Calculated properties

* K<sub>3</sub>ScBi<sub>2</sub> [Ibam, #72]: DFT (r2SCAN) net magnetization 0.00 μ_B/atom